First-principles data

crystal	case	method	remark	result
Si–C bond cleavage of Si(OH)F$_{2}$–CH$_{2}$SiH$_{3}$, a SiC/SiCO cluster model, by two HF in aqueous solution	3 more waters included explicitly, 1 mol dm⁻³ etchant with its components already associated, proceeds associatively, not by the lowest path found	LC-ωPBE-D3(BJ)/SMD//B3LYP-D4	this method missed its lab check	largest free energy barrier at 25 °C measured from the reactants or any preceding minimum 148.2 kJ mol⁻¹
oxidation of the Si–Ge bond in SiH(OH)$_{2}$-GeH$_{3}$ (a cluster model of SiGe) by aqueous H$_{2}$O$_{2}$ in the presence of F⁻	stepwise oxidation mechanism, with 3 additional explicit waters, etchant as a preformed complex at 1 M	LC-ωPBE-D3(BJ)/SMD//B3LYP-D4	this method missed its lab check; ωB97M-V's barriers for Ge and SiGe are far above those from measured etch rates	largest free energy barrier at 25 °C measured from the reactants or any preceding minimum 85.7 kJ mol⁻¹; log10 of the reaction rate per bond in 1/s from the Eyring equation at 25 °C with the preassociated etchant complex at 1 M -2.2
cleavage of the Mo–O bond by HF in water for the MoO$_{2}$(OH)-OMoO$_{2}$OH cluster model of MoO$_{3}$	3 additional explicit waters, etchant concentration 1 mol/L, via initial coordination of the entering group to the metal	DLPNO-CCSD(T)/CBS//B3LYP-D4 plus ωB97M-V/SMD solvation	this method missed its lab check; the metal has fewer neighbors than in many solids, so may react far more easily than its film; the metal may hold too few waters; ωB97M-V's barriers on metals are below measured ones; forms with a further bridge, which can be much lower, were left out	largest free energy barrier at 25 °C measured from the reactants or any preceding minimum 46.1 kJ mol⁻¹; log10(k$_{Eyring}$/s⁻¹) per bond at 25 °C with 1 mol/L etchant 4.7
HF-induced Si–Si bond scission in the silicon model cluster SiH$_{2}$(SiH$_{3}$)–SiH$_{3}$ in the aqueous phase	6 added explicit waters, c(etchant) = 1 mol/L, direct no-adduct path instead of the lowest path located	LC-ωPBE-D3(BJ)/SMD//B3LYP-D4	this method missed its lab check	largest free energy barrier at 25 °C measured from the reactants or any preceding minimum 121.7 kJ mol⁻¹
silicon nitride wet-etch step in which aqueous HF with H$_{3}$PO$_{4}$ breaks the Si-N bond of the model cluster Si(NHSiH$_{3}$)$_{2}$(NH$_{2}$)-NH$_{2}$	3 more waters included explicitly, 1 mol dm⁻³ etchant with its components already associated, proceeds associatively, not by the lowest path found	LC-ωPBE-D3(BJ)/SMD//B3LYP-D4	this method missed its lab check; ωB97M-V's Si-N barriers are far below those from measured etch rates	largest free energy barrier at 25 °C measured from the reactants or any preceding minimum 48.0 kJ mol⁻¹
the aqueous cleavage of the Si-N bond of SiH-NH at a corner of the cage Si4(NH)6, whose other corners bear H (a cluster model of silicon nitride) by water (helped by H3PO4)	3 further explicit waters, etchant at 1 mol/L, an alternative to the lowest path found, associative path	ωB97M-V/SMD//B3LYP-D4	this method missed its lab check; ωB97M-V's Si-N barriers are far below those from measured etch rates	largest free energy barrier at 25 °C measured from the reactants or any preceding minimum 19.7 kJ mol⁻¹
Si–O scission (cluster: Si(CH$_{3}$)(OH)$_{2}$-OSiH$_{3}$, model for: low-k OSG, etchant: aq. HF$_{2}$⁻)	with 1 more explicit water and 1 M etchant, adduct-forming associative path	PBE0-D3(BJ)/SMD//B3LYP-D4	this method missed its lab check; with so few waters the barrier may be far off	largest free energy barrier at 25 °C measured from the reactants or any preceding minimum 59.2 kJ mol⁻¹; log10(k$_{Eyring}$/s⁻¹) per bond at 25 °C with 1 mol/L etchant 2.4
H$_{3}$PO$_{4}$-promoted hydrolysis of the boron–nitrogen bond of B(NH$_{2}$)$_{2}$-NHB(NH$_{2}$)$_{2}$, a cluster model of BN, in water	explicit solvation by 3 further H2O, 1 mol dm⁻³ etchant, associative mechanism as an alternative to the lowest route found	ωB97M-V/C-PCM//B3LYP-D4	this method missed its lab check	largest free energy barrier at 25 °C measured from the reactants or any preceding minimum 73.2 kJ mol⁻¹
the aqueous oxidation of the Ge-Si bond of GeHF2-SiH3 (a cluster model of SiGe) by H2O2	3 further explicit waters, etchant at 1 mol/L, multistep oxidation	ωB97M-V/SMD//B3LYP-D4	this method missed its lab check; ωB97M-V's barriers for Ge and SiGe are far above those from measured etch rates	largest free energy barrier at 25 °C measured from the reactants or any preceding minimum 76.9 kJ mol⁻¹; log10(k$_{Eyring}$/s⁻¹) per bond at 25 °C with 1 mol/L etchant -0.7; dilute-limit log k at 25 °C (k = second-order Eyring rate constant per bond in M⁻¹ s⁻¹) -0.7
silicon nitride wet-etch step in which aqueous HF with H$_{3}$PO$_{4}$ breaks the Si-N bond of the model cluster Si(NHSiH$_{3}$)$_{2}$(NH$_{2}$)-NHSiH$_{3}$	microsolvated by 3 additional H2O, c(preassociated etchant) = 1 mol/L, associative path	PBE0-D3(BJ)/SMD//B3LYP-D4	this method missed its lab check; ωB97M-V's Si-N barriers are far below those from measured etch rates	largest free energy barrier at 25 °C measured from the reactants or any preceding minimum 40.7 kJ mol⁻¹; log10 of the reaction rate per bond in 1/s from the Eyring equation at 25 °C with the preassociated etchant complex at 1 M 5.7
H$_{3}$O⁺-assisted hydrolysis of the Zr–N bond of Zr(OH)$_{3}$-NH$_{2}$ (a model cluster for the oxidized zirconium nitride surface) in water	extra explicit H2O: 3, etchant: 1 mol/L, reaction type: hydrolysis	r2SCAN-D4/SMD//B3LYP-D4	this method missed its lab check; the metal has fewer neighbors than in many solids, so may react far more easily than its film; the metal may hold too few waters; ωB97M-V's barriers on metals are below measured ones	largest free energy barrier at 25 °C measured from the reactants or any preceding minimum 49.8 kJ mol⁻¹; log10(k$_{Eyring}$/s⁻¹) per bond at 25 °C with 1 mol/L etchant 4.1
the aqueous cleavage of the Si-O bond of Si(OSiH3)(OH)2-OSiH3 (a cluster model of SiO2) by water	6 further explicit waters, in pure water, associative path	ωB97M-V/C-PCM//B3LYP-D4	this method missed its lab check	largest free energy barrier at 25 °C measured from the reactants or any preceding minimum 81.6 kJ mol⁻¹; log10 of the Eyring rate constant per bond (s⁻¹) in pure water at 25 °C -1.5
Sc-N bond-breaking step in wet etching of ScN (modeled by the ScF$_{2}$(H$_{2}$O)-NHSc(OH)$_{2}$(H$_{2}$O) cluster) by liquid water	hydrolyzed in pure water, 3 more waters included explicitly	LC-ωPBE-D3(BJ)/SMD//B3LYP-D4	this method missed its lab check; the metal has fewer neighbors than in many solids, so may react far more easily than its film; the metal may hold too few waters; ωB97M-V's barriers on metals are below measured ones; forms with a further bridge, which can be much lower, were left out	largest free energy barrier at 25 °C measured from the reactants or any preceding minimum 45.6 kJ mol⁻¹; log10 of the Eyring rate constant per bond (s⁻¹) in pure water at 25 °C 4.8
aqueous-phase reaction of H2O with Si(SiH$_{3}$)F$_{2}$-SiH$_{3}$ (Si cluster model) that breaks the Si-Si bond	associative mechanism, in pure water, 4 extra water molecules treated explicitly	PBE0-D3(BJ)/SMD//B3LYP-D4	this method missed its lab check	largest free energy barrier at 25 °C measured from the reactants or any preceding minimum 73.5 kJ mol⁻¹; log10 of the Eyring rate constant per bond (s⁻¹) in pure water at 25 °C -0.1
wet-etch cleavage of the B–N linkage in B(NH$_{2}$)(OH)–NHB(NH$_{2}$)$_{2}$ by HF in aqueous solution, a cluster model for boron nitride	3 additional explicit H₂O, etchant at 1 mol L⁻¹, associative reaction path	PBE0-D3(BJ)/SMD//B3LYP-D4	this method missed its lab check; probably overstates the barrier, as another protonated group would leave first	largest free energy barrier at 25 °C measured from the reactants or any preceding minimum 39.4 kJ mol⁻¹; log10(k$_{Eyring}$/s⁻¹) per bond at 25 °C with 1 mol/L etchant 5.9
aqueous cleavage of the Si-As bond of SiH2(OH)-AsH2 (a cluster model of arsenic-doped silicon) by water (helped by NH3)	3 additional explicit H₂O, etchant at 1 mol L⁻¹, associative reaction path	ωB97M-V/C-PCM//B3LYP-D4	this method missed its lab check	largest free energy barrier at 25 °C measured from the reactants or any preceding minimum 54.1 kJ mol⁻¹; log10(k$_{Eyring}$/s⁻¹) per bond at 25 °C with 1 mol/L etchant 3.3